First-principles data

Formula	Space group	Theory	Remark	Highest-frequency Γ mode without LO–TO splitting [cm⁻¹]
LaPd4Ag	F-43m	HSE06	without LO-TO splitting	262
Mg$_2$Nb$_2$Sc	I4/mmm, No. 139	SevenNet-0 (machine-learned potential)	without LO-TO splitting	243